A neutral Ni-on-Al antisite (Ni(Al)) (next to 6 Co and 2 Ni) in Co2Ni3Al5 in Cmmm (40-atom supercell) was studied in r2SCAN+rVV10, where its N(E) within ~0.4 eV of E_F equals 0.527 states/eV per atom. CoNi3Si8 in Cmmm was studied in DFT-LDA, where its N(E) within ~0.4 eV of E_F equals 0.228 states/eV per atom.